Simulation summary

Task: estimate the DFT-PBE result for CsVAs2Te7 (space group C2).
Answer: unit cell dimension a 10.77 Å, lattice parameter b 11.71 Å, c 7.618 Å, density ρ 4.314 g/cc, mean NN distance 2.769 Å and β (conventional cell) 100.6 deg